## orthorhombic Rb3TlTa2S2Br10 (Pmm2, #25)
HSE06 results
remark: doubtful: it includes the strain energy of another functional's geometry
E_mix (ref. Tl2TaSBr5 and Rb2TaSBr5, both I4mm): 0.023 meV atom⁻¹